Computed values

CHF<sub>3</sub> adsorbed on hydroxylated α-quartz SiO<sub>2</sub>(0001) with 9.7 geminal OH groups per nm² (molecularly adsorbed at 0.70 per nm²) was studied in HSE06-D3//r²SCAN+rVV10 (remark: the same calculation in r2SCAN+rVV10 missed its lab check), where its energy of adsorption, negative when adsorption is favorable equals -0.19 eV. Within r²SCAN+rVV10//rev-vdW-DF2, SiI<sub>3</sub>N(CH<sub>3</sub>)<sub>2</sub>(ads) on TiSi<sub>2</sub>(021) (C49 structure, Si termination, a < c < b) (remark: the same calculation in rev-vdW-DF2 missed its lab check; some starts fell apart, so it may be short-lived) is found to have an E<sub>ad</sub> (negative = bound) of -0.78 eV and a ΔE<sub>form</sub> against gas-phase CH<sub>4</sub>, NH<sub>3</sub>, SiH<sub>4</sub>, HI and H<sub>2</sub> of -1.31 eV. Br adatom on clean α-Al<sub>2</sub>O<sub>3</sub>(0001) (surface concentration 0.73E14 cm-2) was studied in RPBE-D3//r²SCAN+rVV10 (remark: not checked against measurements), where its energy of adsorption, negative when adsorption is favorable equals -1.44 eV and its E<sub>ad</sub> referenced to 0.5 Br<sub>2</sub> equals -0.32 eV. CH<sub>3</sub>OH(ads) on O-precovered Ru(0001) with an O areal density of 11.8 × 10^14 cm⁻² (A = 1.02 nm²) was studied in optB88-vdW//rev-vdW-DF2 (remark: the same calculation in rev-vdW-DF2 missed its lab check on clean surfaces), where its E<sub>ad</sub> (negative = bound) equals -0.81 eV and its shift in adsorption energy vs. the clean surface (positive if weaker) equals -0.03 eV. Within ωB97M-V//r²SCAN+rVV10, CF<sub>2</sub> on clean monoclinic ZrO<sub>2</sub>(-111) (molecularly adsorbed at 0.75 per nm²) (remark: not checked against measurements; partly dissociated, with a bond stretched by over 18%; at best metastable, as a reacted form is lower in r2SCAN+rVV10; a bond of the surface opens) is found to have an energy of adsorption, negative when adsorption is favorable of -1.94 eV. PhSH adsorbed on β-Si3N4(0001) with 6.0 F and 6.0 NH per nm² (coverage 0.67 per nm², intact) was studied in RPBE-D3//r²SCAN+rVV10 (remark: not checked against measurements), where its energy of adsorption, negative when adsorption is favorable equals -0.51 eV. Within r²SCAN+rVV10//rev-vdW-DF2, CH3 adsorbed on Al-terminated RuAl(100) precovered with 5.6 CH3 per nm² (A = 1.07 nm²) (remark: the same calculation in rev-vdW-DF2 missed its lab check on clean surfaces; the layer rearranges into a higher form than its reference, and a lower one may exist) is found to have an E<sub>ad</sub> (negative = bound) of -1.76 eV and a shift in adsorption energy vs. the clean surface (positive if weaker) of 0.36 eV. Within r²SCAN+rVV10, HCl adsorbed on bare Ir(111) (coverage 0.98 per nm², intact) (remark: this method missed its lab check; at best metastable, as a reacted form is lower in r2SCAN+rVV10) is found to have an energy of adsorption, negative when adsorption is favorable of -0.34 eV. Within r²SCAN+rVV10//rev-vdW-DF2, HMe-amd adsorbed on Al/Ir-terminated IrAl(110) (HMe-amd: N,N'-dimethylacetamidine) (remark: the same calculation in rev-vdW-DF2 missed its lab check) is found to have an E<sub>ad</sub> (negative = bound) of -1.83 eV and an E<sub>form</sub> (ref. CH<sub>4</sub>(g), NH<sub>3</sub>(g), H<sub>2</sub>(g)) of 3.32 eV. CO on clean Cu<sub>2</sub>O(111) (molecularly adsorbed at 0.81 per nm²) was studied in HSE06-D3//r²SCAN+rVV10 (remark: distant slab atoms move, so it may depend on the cell's size; the surface is metastable, as it has a lower form), where its energy of adsorption, negative when adsorption is favorable equals -1.41 eV. Within rev-vdW-DF2//r²SCAN+rVV10, C2H4 adsorbed on Si(110), with one H on each top Si atom (coverage 0.80 per nm², intact) (remark: not checked against measurements; at best metastable, as a reacted form is lower in r2SCAN+rVV10) is found to have an energy of adsorption, negative when adsorption is favorable of -0.16 eV. AlMe2(OiPr) adsorbed on bare MgO(100) (molecularly adsorbed at 0.71 per nm²) was studied in RPBE-D3//r²SCAN+rVV10 (remark: not checked against measurements; counts from the monomer, though the vapour can be largely dimers), where its energy of adsorption, negative when adsorption is favorable equals -2.56 eV. Si(OEt)4 adsorbed on hydroxylated wurtzite ZnO(10-10), with 3.0 terminal OH, 3.0 bridging OH and 3.0 H2O per nm² (molecularly adsorbed at 0.75 per nm²) was studied in ωB97M-V//r²SCAN+rVV10 (remark: not checked against measurements), where its energy of adsorption, negative when adsorption is favorable equals -1.00 eV. Within r²SCAN+rVV10//rev-vdW-DF2, Al(CH3)3 adsorbed on Mo(110) precovered with 7.1 CH3 per nm² (1.12 nm² cell) (remark: the same calculation in rev-vdW-DF2 missed its lab check on clean surfaces) is found to have an E<sub>ad</sub> (negative = bound) of -0.66 eV. Within r²SCAN+rVV10, EtSH adsorbed on amorphous HfO2 with 6.7 F per nm² (coverage 0.84 per nm², intact) (remark: not checked against measurements; one small patch, and a learned potential made the glass; the surface is metastable, as it has a lower form) is found to have an energy of adsorption, negative when adsorption is favorable of -1.18 eV. Within HSE06-D3//r²SCAN+rVV10, HCl adsorbed on Ge(100)-(2×1), with one OH and one H on each dimer, and every OH on the same side of the row (coverage 0.78 per nm², intact) (remark: not checked against measurements; at best metastable, as a reacted form is lower in r2SCAN+rVV10) is found to have an energy of adsorption, negative when adsorption is favorable of -0.39 eV.